Formula; Space group; experimental value; Functional; Result
cubic ScTaOs2; #225; -; r2SCAN; "shear modulus 136 GPa; Young's modulus 345 GPa"
ScAu2; I4/mmm; -; r2SCAN; "shear modulus 52 GPa; Young's modulus 137 GPa"
cubic NaCu6ScO8; #200; -; r2SCAN+U; volume 10 Å³ per atom
bcc Ba; -; density = 3.6 g/cm³ (bcc), cohesive energy = 42.5 kcal/mol; r2SCAN+rVV10; "density 3.63 g/cm³; energy above competing phases 17 meV/atom; cohesive energy 2.23 eV/atom; states at Fermi level 1.14 per eV per atom"
rhombohedral WRu4Ga3; #166; -; r2SCAN; net magnetic moment 0.0 μB per atom
CaV2O4; P21/c; -; Meep, on r2SCAN+U with the gap of HSE06; "wire-grid extinction ratio at 365 nm 3.1 dB; wire-grid transmittance at 365 nm 87 %"
tetragonal AgZn2GaSe4; #121; -; Boltzmann equation in r2SCAN; "share of the lattice thermal conductivity that is tunnelling between modes at 300 K by the Boltzmann equation in r2SCAN 4.00 %; ratio of the best direction's lattice thermal conductivity to the worst's at 300 K by the Boltzmann equation in r2SCAN 1.03; lattice thermal conductivity in its worst direction at 300 K by the Boltzmann equation in r2SCAN 3.05 W/(m K); mean width of the phonons, as a share of their frequency, at 300 K by the Boltzmann equation in r2SCAN 2.10 %; mean lattice thermal conductivity in r2SCAN at 300 K 3.11 W/(m K)"
monoclinic GeSi2O6; #5; -; r2SCAN; "density 3.22 g/cm³; energy above competing phases 34 meV/atom; cohesive energy 5.92 eV/atom"